First-principles data

[one-shot HSE06 on r²SCAN+rVV10 orbitals and geometries] free-standing (111) slab of nonpolar orthorhombic (Pbcn) ZrO₂ with 5 cation layers, indexed on a 5.0 × 5.6 × 5.2 Å cell, with 1 HF taken up on each face per 48 Å² cell (remark: not checked against measurements; the Pbcn crystal isn't quite a minimum; the bare film is only metastable; it may have no barrier to the lower form; sensitive to the arrangement of H; only metastable): change in ionisation energy from the bare film (from the bulk band edge, mean of both faces) = 0.05 eV
[r²SCAN+rVV10] a free-standing (010) film of 6 cation layers cut from polar orthorhombic (Pca21) HfO2, polar axis c, with 4 H2O taken up on each face per 26 Å² cell (remark: not checked against measurements; the bare film is only metastable; some molecules are loosely bound and turn easily; sensitive to the arrangement of H): change in ionisation energy from the bare film (from the bulk band edge, mean of both faces) = 0.00 eV
[r²SCAN+rVV10] free-standing (101) slab of tetragonal (P42/nmc) Hf₀.₅Zr₀.₅O₂ with 5 cation layers, indexed on a 3.6 × 3.6 × 5.2 Å cell, Hf and Zr in alternate planes, with 2 × (O replaced by NH) on each face per 45 Å² cell (remark: not checked against measurements; the bare film is only metastable; sensitive to the arrangement of H): change in ionisation energy from the bare film (from the bulk band edge, mean of both faces) = -0.95 eV